Calculated properties

formula, symmetry, functional, result
rhombohedral Cs5Pb2F9 (cesium lead fluoride), #155, DFT-r2SCAN, density 4.93 g/cm³; cohesive energy 3.80 eV atom⁻¹
tetragonal LiPdPtAs (lithium palladium platinum arsenide), #129, DFT-PBE, density 10.82 g/cm³; decomposition energy (negative if stable) 80 meV per atom; cohesive energy 3.90 eV atom⁻¹; total density of states (TDOS) at E_F 0.47 per eV per atom
cubic Fe3Ge4As3, #229, DFT-r2SCAN, density 7.84 g/cm³; decomposition energy (negative if stable) 164 meV per atom; cohesive energy 3.72 eV atom⁻¹
cubic Cu-Au compound CuAu3, #221, DFT-r2SCAN, density 16.78 g/cm³; decomposition energy (negative if stable) 16 meV per atom; total density of states (TDOS) at E_F 0.25 per eV per atom
monoclinic AgBiSn2Se4 (silver bismuth tin selenide), #10, HSEsol, density 7.22 g/cm³; decomposition energy (negative if stable) 46 meV per atom
monoclinic CoAuSe2Br4, #15, r²SCAN+rVV10, density 5.87 g/cm³; decomposition energy (negative if stable) 57 meV per atom; cohesive energy 2.79 eV atom⁻¹
monoclinic Ba2HgO2I2, #12, r²SCAN+rVV10, density 6.29 g/cm³; decomposition energy (negative if stable) -83 meV per atom; cohesive energy 4.02 eV atom⁻¹
orthorhombic VNiSi (vanadium nickel silicide), #62, DFT-r2SCAN, density 6.26 g/cm³; decomposition energy (negative if stable) -51 meV per atom; cohesive energy 5.28 eV atom⁻¹; total density of states (TDOS) at E_F 0.24 per eV per atom
YMgPt4B4, C2, DFT-r2SCAN, density 11.08 g/cm³; cohesive energy 5.95 eV atom⁻¹; total density of states (TDOS) at E_F 0.31 per eV per atom
triclinic CdNi2F9 (cadmium nickel fluoride), #1, r²SCAN+U, density 4.68 g/cm³; decomposition energy (negative if stable) 66 meV per atom
Ca2V3O8, C2/m, r²SCAN+U, density 3.83 g/cm³; decomposition energy (negative if stable) 23 meV per atom
trigonal Hg3TaF6 (mercury tantalum fluoride), #162, r²SCAN+rVV10, density 9.08 g/cm³; decomposition energy (negative if stable) -30 meV per atom; cohesive energy 4.02 eV atom⁻¹; total density of states (TDOS) at E_F 0.08 per eV per atom